tetragonal ZnHgSe2 (P-4m2) / r²SCAN / formation energy per atom -0.5 eV atom⁻¹
hexagonal GeSiO4 (P-6m2) / SevenNet-0 (machine-learned potential) / formation energy per atom -2.2 eV atom⁻¹
InFeSeTe (P3m1) / rev-vdW-DF2 / formation energy per atom -0.1 eV atom⁻¹
hexagonal KSnAs (P6_3mc) / r²SCAN / formation energy per atom -0.5 eV atom⁻¹
hexagonal Ga2AlP3 (P6_3mc) / PBE+D3(BJ) / formation energy per atom -0.5 eV atom⁻¹
monoclinic WHfS2Se2 (Pm) / optB88-vdW (remark: doubtful: it includes the strain energy of another functional's geometry) / formation energy per atom -1.0 eV atom⁻¹
cubic Eu3Fe6Ga2 (Im-3m) / PBE+U / formation energy per atom 0.1 eV atom⁻¹
rhombohedral TiCrC2 (R-3m) / PBE (remark: doubtful: it includes the strain energy of another functional's geometry) / formation energy per atom -0.4 eV atom⁻¹
rhombohedral Nb4CrCN4 (R3m) / PBE / formation energy per atom -0.8 eV atom⁻¹
hexagonal BaLaZn2Ge2 (P-6m2) / RPBE (remark: doubtful: it includes the strain energy of another functional's geometry) / formation energy per atom -0.6 eV atom⁻¹
orthorhombic Pb3HfZr2O9 (Cmmm) / MACE-MPA-0 (machine-learned potential) / formation energy per atom -2.6 eV atom⁻¹
monoclinic MgMnGeO5 (C2/c) / PBE+U / formation energy per atom -2.2 eV atom⁻¹
CoCu2 (Fm-3m) / LDA / formation energy per atom 0.7 eV atom⁻¹
monoclinic GeSi3O8 (C2) / TPSS (remark: doubtful: it includes the strain energy of another functional's geometry) / formation energy per atom -2.5 eV atom⁻¹
Y4As2Se3 (P-6m2) / PBEsol / formation energy per atom -1.4 eV atom⁻¹
Sr2HfSnS6 (P-3m1) / PBE (remark: doubtful: it includes the strain energy of another functional's geometry) / formation energy per atom -1.3 eV atom⁻¹
Ir3AuAlB7 (Pm) / rSCAN (remark: doubtful: it includes the strain energy of another functional's geometry) / formation energy per atom 0.1 eV atom⁻¹
Ba3ZrHf2O9 (Cmmm) / PBE / formation energy per atom -3.4 eV atom⁻¹
LiAlHf2O6 (P4/mmm) / MACE-MPA-0 (machine-learned potential) / formation energy per atom -2.5 eV atom⁻¹
monoclinic TiSiO4 (P2) / r²SCAN (remark: doubtful: it includes the strain energy of another functional's geometry) / formation energy per atom -3.0 eV atom⁻¹
NaHgAsS3 (Cc) / PBE / formation energy per atom -0.4 eV atom⁻¹
monoclinic CoSeO4F (C2/c) / PBE+U / formation energy per atom -1.3 eV atom⁻¹
rhombohedral In5Au2Sb7 (R3m) / MACE-MPA-0 (machine-learned potential) / formation energy per atom 0.0 eV atom⁻¹
tetragonal GeTiO4 (P-42_1m) / PBE / formation energy per atom -2.2 eV atom⁻¹